compound & space group & case & measured & theory & remark & EA [eV] \\
\hline
(110) Pb$_{2}$TeS surface & P4/mmm & t$_{film}$ = 6.3 Å & - & DFT-r2SCAN & - & 3.33 \\
Hg2PBr & R3m & (11-20) surface, 6.5 Å film & - & DFT-PBE & - & 3.93 \\
GeBiSbSe$_{4}$ & R3m & 2D form, 1-layer slab & - & DFT-HSE06 & doubtful & 4.82 \\
4H-SiC & P63mc & (10-10) surface, 10.7 Å film, hydrogen-capped & - & DFT-PBEsol & - & 2.32 \\
(11$\bar{2}$0) GaInSb$_{2}$ surface & P3m1 & t$_{film}$ = 4.5 Å & - & DFT-PBEsol & - & 3.78 \\
TiS$_{3}$ (titanium trisulfide) & - & neutral V$_\text{S}$ (3-fold site) in a sheet, 32-atom supercell & - & DFT-HSE06 & doubtful & 4.82 \\
(100) Ga$_{2}$AlPAs$_{2}$ surface & Imm2 & t$_{film}$ = 6.0 Å & - & DFT-PBE & - & 4.84 \\
ZrO$_{2}$ (zirconia) & Pnma & (001)-oriented surface, t$_{film}$ = 9.7 Å & ZrO2 (phase not stated): electron affinity = 2.5 eV & DFT-r2SCAN & - & 1.90 \\
Sc$_{2}$Te$_{3}$ (scandium(III) telluride) & R$\bar{3}$m & 2D form, 2-layer stack & - & DFT (LDA) & - & 5.12 \\
zinc-blende GaP & F-43m & (110) surface, 3.9 Å film & electron affinity = 3.45 eV (single crystal, (110) face, cleaved surface, approximate preliminary value, photoemission) & HSE06@PBE & - & 3.45 \\
Ag3PS4 & Pmn21 & (100) surface, 7.5 Å film & - & DFT-PBEsol & - & 3.62 \\
(010) Al$_{3}$Ga$_{2}$ScN$_{6}$ surface & C2/m & t$_{film}$ = 13.4 Å & - & RPBE & - & 4.20 \\
(111) vacancy-ordered double perovskite cesium tellurium chloride surface & Fm$\bar{3}$m & t$_{film}$ = 18.1 Å & - & PBEsol+D3 & - & 3.42 \\
(100) GaIn$_{2}$As$_{2}$Sb surface & Imm2 & t$_{film}$ = 4.3 Å & - & vdW-DF2 & - & 3.72 \\
(100) NbNO surface & I4$_{1}$md & t$_{film}$ = 7.8 Å & - & DFT-PBE & - & 4.86 \\
ZrNCl (zirconium nitride chloride) & - & 2D form & - & PBE+D2 & - & 4.69 \\
paraguanajuatite (bismuth selenide) & - & 2D form, 1-layer slab & - & PBE+D3(BJ) & - & 4.98 \\
AlInS$_{3}$ & Cm & 2D form, 2-layer stack & - & revPBE+D3 & doubtful & 5.24 \\
GeSb$_{2}$Se$_{4}$ & R3m & 2D form, 1-layer slab & - & r2SCAN+rVV10 & doubtful & 5.56 \\
(010) Ge$_{2}$BiSbTe$_{5}$ surface & Cm & t$_{film}$ = 12.3 Å & - & DFT-PBEsol & - & 3.93 \\
Sn5S7Se3 & Cm & sheet, 2 layers & - & optB88-vdW & doubtful & 5.69 \\
Al$_{3}$Ga$_{2}$InTe$_{6}$ & - & neutral V$_\text{Ga}$ in a sheet, 36-atom supercell & - & DFT-PBE & doubtful & 5.17 \\
(11$\bar{2}$0) SnGeSeTe surface & R3m & t$_{film}$ = 8.5 Å & - & DFT-HSE06 & - & 3.87 \\
GaN (gallium nitride) & - & thin film exposing the (110) face, thickness ~11 Å, Al replacing the outermost Ga atoms & - & DFT-PBEsol & - & 3.84 \\
CrSiTe$_{3}$ (chromium silicon telluride) & R$\bar{3}$ & 2D form, 1-layer slab & - & DFT (LDA) & - & 4.81 \\
Bi$_{5}$SbTe$_{9}$ & Cm & 2D form, 1-layer slab & - & PBE0@PBE & - & 3.83 \\
(110) In$_{3}$PAs$_{2}$ surface & C222$_{1}$ & t$_{film}$ = 17.1 Å & - & HSEsol & - & 3.88 \\
(110) chalcopyrite BeSiAs$_{2}$ surface & - & t$_{film}$ = 3.8 Å & - & WC & - & 4.36 \\
Sn$_{2}$SSe & Pmc2$_{1}$ & 2D form, 3-layer stack & - & rev-vdW-DF2 & doubtful & 3.87 \\
BaSe$_{2}$ (barium diselenide) & C2/c & (010)-oriented surface, t$_{film}$ = 9.6 Å & - & DFT-r2SCAN & - & 3.27 \\
W$_{3}$S$_{4}$Se$_{2}$ & Cm & 2D form, 2-layer stack & - & r2SCAN+D3(BJ) & doubtful & 3.56 \\
(010) VTaO$_{5}$ surface & P2$_{1}$/m & t$_{film}$ = 3.7 Å & - & HSEsol & - & 4.58 \\